Simulation summary

According to ωB97X-D3(BJ), the gas-phase reaction HN(CH3)2 + SiF(OSiH3)3 → HF + Si(OSiH3)3(N(CH3)2) (second reactant: a molecular model of a fluoride; surface modeled: silica) has a H-F bond length in the first product (bond formed by the reaction) of 0.93 angstrom, a first-product Mayer bond order for the newly created H–F bond of 0.97, a length of the newly formed Si–N bond in the second product of 1.69 angstrom, a Si-N Mayer BO (bond formed, product 2) of 1.21 and a Hirshfeld partial charge on Si at the reaction center of the second product of 0.57 e.
At the ωB97X-D3(BJ) level, the transition state of the gas-phase reaction MoOF4 + SiH3OH → MoO(OSiH3)F3 + HF (singlet path; second reactant: a molecular model of a lone silanol, in its smallest model; surface modeled: silica) shows a r_H–F (forming bond) of 1.21 angstrom and a MBO(H···F) for the bond being formed of 0.42.
According to ωB97X-D3(BJ), the gas-phase reaction MoOF4 + Si(OOH)(OSiH3)3 → MoO(OOSi(OSiH3)3)F3 + HF (second reactant: a molecular model of a hydroperoxide; surface modeled: silica) has a length of the newly formed H–F bond in the second product of 0.93 angstrom and a H-F Mayer BO (bond formed, product 2) of 0.97.
At the ωB97X-D3(BJ) level, the reactant complex of the gas-phase protolysis TaF5 + H2O2 → Ta(OOH)F4 + HF (singlet) shows a distance between the H and F atoms that become bonded in the reaction of 1.91 angstrom and a H-F Mayer bond order (bond formed by the reaction) of 0.04.
At the ωB97X-D3(BJ) level, the entrance-channel complex of the gas-phase MoO$_{2}$F$_{2}$ + N$_{2}$H$_{4}$ → MoO$_{2}$(NH$_{2}$NH)F + HF protolysis (in the singlet electronic state) shows a distance between the H and F atoms that become bonded in the reaction of 2.60 angstrom and a H-F Mayer bond order (bond formed by the reaction) of 0.00.
At the ωB97X-D3(BJ) level, the gas-phase reaction NH3 + SiF(OSiH3)3 → HF + Si(NH2)(OSiH3)3 (second reactant: a molecular model of a fluoride; surface modeled: silica) shows a H-F bond length in the first product (bond formed by the reaction) of 0.93 angstrom, a first-product Mayer bond order for the newly created H–F bond of 0.97, a length of the newly formed Si–N bond in the second product of 1.70 angstrom, a Si-N Mayer BO (bond formed, product 2) of 1.31 and a Hirshfeld partial charge on Si at the reaction center of the second product of 0.58 e.
At the ωB97X-D3(BJ) level, the transition state of the gas-phase silylation MoO2F2 + SiHCl3 → MoO2(SiCl3)F + HF (singlet path) shows a r_H–F (forming bond) of 1.17 angstrom and a MBO(H···F) for the bond being formed of 0.42.